DFT results

Within PBEsol, rhombohedral Al<sub>4</sub>InN<sub>5</sub> [#166] (-2.25% (0001) biaxial strain) is found to have a CBM effective mass of 0.56 m_0.
Hf3ZrO8 [P-4m2] was studied in PBEsol, where its CBM effective mass equals 0.90 m_0.
rhombohedral GaAl<sub>2</sub>InO<sub>6</sub> [#146] (+3% (0001) biaxial strain) was studied in PBE, where its CBM effective mass equals 0.27 m_0.
Within r2SCAN, AlGaB2N4 [Amm2] (remark: doubtful) is found to have a CBM effective mass of 0.47 m_0.